Computed values

1. V2FePt6 (P-62m, hexagonal), (10-10) surface plane, 12.7 Å slab: r2SCAN meta-GGA (remark: not the ground state) work function 5.02 eV
2. LuInI6 (C2, monoclinic), atomically thin sheet, number of layers: 2: r2SCAN+D3(BJ) energy of cleavage 0.18 J m⁻²
3. MgWRh2 (P4/mmm), (110) surface, 6.1 Å film: DFT (PBEsol) surface energy per unit area 2.31 J m⁻²
4. InGaTeS (Ima2): r2SCAN meta-GGA calculated density 5.191 g/cm^3, avg. NN distance r_NN 2.604 Å, a-axis lattice constant 6.346 Å, length of lattice vector b 8.395 Å, c-axis length 8.267 Å, mean bond length at the Te site for 2-fold coordination 2.649 Å
5. Nb10C7 (C2/m, monoclinic), (1 1 0) surface plane, 9.7 Å slab: MACE-MPA-0 (machine-learned potential) surface energy per unit area 3.00 J m⁻²
6. Ba2IrO4 (I4/mmm, tetragonal), Fe replacing Ir, on 1 of 5 sublattice sites: r2SCAN meta-GGA largest on-site spin moment 3.913 μB
7. Au5In2 (C2/c, monoclinic), (0 0 1) surface plane, 11.3 Å slab: AM05 (remark: doubtful: it includes the strain energy of another functional's geometry) surface energy per unit area 1.25 J m⁻²
8. Pt2CuZn (R-3m, rhombohedral), (11-20) surface plane, 8.3 Å slab: DFT-LDA (remark: doubtful: it includes the strain energy of another functional's geometry) surface energy per unit area 2.10 J m⁻²